Simulation summary

## SrNiCuSi (R3m, rhombohedral), (11-20) slab, 10.1 Å film
HSE results
density of states within about 0.2 eV of the Fermi level: 0.470 states/eV per atom

## Co2NiAl4 (R3m, rhombohedral)
SevenNet-l3i5 (machine-learned potential) results
lowest optical phonon at the zone centre (negative if imaginary): 65.12 cm⁻¹